non-crystalline Ta₂O₅ confined between the (001) faces of two TiN electrodes, Ta atom (bonded to 5 O at 1.94 to 2.23 Å and 1 N at 2.01 Å; 2.1 Å into the amorphous Ta2O5 from the electrode's outer plane) in a stack | r2SCAN meta-GGA (remark: one small model of the interface) | Bader charge of Ta (ground state): 2.77 e | gain of electrons on the atom with a core hole (in the bands within about 1 eV of the Fermi level): 0.66